Computed values

crystal, case, theory, remark, transition-state energy referenced to the vapor-phase reactant [eV], "coverage-induced shift of the transition-state energy from its clean-surface value, both relative to the gas phase [eV]"
surface reaction Si3H8* → SiH3SiH2* + SiH3* over Si-terminated tetragonal MoSi2(112) pre-covered by 5.6 I atoms per square nanometre, periodic surface cell of 1.24 square nanometres, rev-vdW-DF2, "this method missed its lab check on clean surfaces' barriers; the barrier may be far too high, as the path may not begin at the reactant's lowest pose; the surface itself rearranges; the layer rearranges into a higher form than its reference, and a lower one may exist; the search may have missed a lower arrangement of the layer; only an estimate, as no saddle converged", 2.09, 2.11